First-principles data

tetragonal SnCuAs₂ (No. 122) by DFT-r2SCAN => volume 23.8 Å³ per atom
monoclinic ZrHfS₃Te (No. 8) by HSE06+D3(BJ) => volume 23.5 Å³ per atom
triclinic C₂INO (No. 2) by r²SCAN+D3(BJ) (remark: without LO-TO splitting) => highest zone-center phonon frequency 2277 cm⁻¹
trigonal Rh₉Ta₂Zr (No. 164), +1% uniaxial deformation along [112̄0] by HSE03 => density of states within about 0.4 eV of the Fermi level 0.460 states/eV per atom, energy relative to the unstrained cell 1.795 meV/atom, uniaxial stress, positive in tension 3.989 GPa